Compound & Symmetry & System & Functional & Mean atomic volume [Å³/atom] \\
\hline
TiGe2O6 & C2 & +1.5% biaxial strain in the (001) plane & PET-MAD-S 1.6 (machine-learned potential) & 15.6 \\